DFT results

- gaseous La(NH2)(OEt)2⁻, doublet, anion of: amidodiethoxolanthanum: ωB97X-D3(BJ) R_La–N 2.357 angstrom, distance from central La to ligand O 2.226 angstrom, θ_N-La-O 107 deg, O-La-O bond angle 111 deg